Computed values

GGA-PBEsol predicts that FeCoNi (P3m1) (+1% uniaxial strain parallel to [0001]) has an electronic DOS in a window of about ±0.2 eV centered on the Fermi energy of 1.239 states/eV per atom, a ⟨v<sub>F</sub>⟩ of 2.471 10⁵ m/s, a spin polarization P close to the Fermi level of -61.65 %, a largest single-site spin moment (m<sub>max</sub>) of 2.355 μ_B, an E(ε) − E(0) of 0.892 meV per atom and a uniaxial tensile stress (negative in compression) of 3.379 GPa.
PBE+U gives Sr<sub>3</sub>MnAlO<sub>6</sub> (C2/c) a unit-cell parameter a of 8.608 Å, a b of 9.737 Å, a c lattice constant of 7.335 Å and a β (conventional cell) of 93.00 degrees.
MACE-MPA-0 (machine-learned potential) predicts that TaNb<sub>2</sub>CN<sub>2</sub> (Immm) ((001)-plane biaxial strain: +1.5%) has a mean atomic volume of 11.2 A^3/atom.
LDA gives γ-indium(II) selenide (R3m) (-2% uniaxial strain parallel to [0001]) an E(ε) − E(0) of 1.594 meV per atom and a uniaxial tensile stress (negative in compression) of -0.757 GPa.
GGA-PBE predicts that Hf5Ge3 (P63/mcm) has a mean atomic volume of 19.3 A^3/atom.
GGA-PBEsol gives ordered Cd<sub>0.5</sub>Zn<sub>0.5</sub>O (P3m1) (remark: without LO-TO splitting) an ω<sub>max</sub>(Γ) of 536 cm^-1.
PET-OMat-S (machine-learned potential) gives ordered Ta<sub>0.5</sub>Nb<sub>0.5</sub>P (Imm2) a G<sub>H</sub> of 111.4 GPa, an aggregate Young's modulus Y (VRH) of 281.2 GPa, a Poisson's ratio ν<sub>H</sub> in the Hill approximation of 0.262, a v<sub>L</sub> (polycrystal) of 6.308 km/s, an isotropic aggregate V<sub>S</sub> of 3.581 km/s and a Debye characteristic temperature from elastic data of 469.9 K.
rev-vdW-DF2 gives Ge<sub>2</sub>InSbTe<sub>5</sub> (P3m1) (-0.5% uniaxial strain parallel to [11-20]) an electronic DOS in a window of about ±0.2 eV centered on the Fermi energy of 0.337 states/eV per atom, an E(ε) − E(0) of 0.091 meV per atom and a uniaxial tensile stress (negative in compression) of -0.207 GPa.